Simulation summary

CrRh₈, (100) slab, ~8 Å slab cut parallel to {110} of the cubic parent structure, with Co occupying the outermost Rh sites by DFT (LDA) (remark: doubtful) => magnetic moment per atom 0.58 Bohr magnetons per atom
VRhMn2Se8 (P-1) by rev-vdW-DF2 => magnetic moment per atom 0.53 Bohr magnetons per atom
monoclinic Cu₄Ag₄Al (Cm, no. 8) by PET-OMat-S (machine-learned potential) => bulk elastic modulus 108 GPa
monoclinic Ag₄SnSiS₂Te₄ (Cm, no. 8) by DFT-HSE06 => 50th-percentile optical transition energy 4.553 eV, ΔE_mix vs. Cmc21 Ag₂SnSTe₂ and Cmc21 Ag₂SiSTe₂ -3.303 meV/atom